Computed values

formula; symmetry; theory; density of states within about 0.4 eV of the Fermi energy [states/eV per atom]
PdPtGe; I-4m2; r²SCAN+rVV10; 0.290